Calculated properties

DFT-PBEsol run on Ti2SiGe3 in Cm finished: mean atomic volume = 15.2 Å3/atom